According to r²SCANh, Al4PAsSb2 (Amm2) has a calculated E$_g$^dir of 1.453 eV. At the MS2 level, HgZnTe2 (P-4m2) (-1.5% biaxial strain in the (001) plane) shows a calculated E$_g$^dir of 0.235 eV.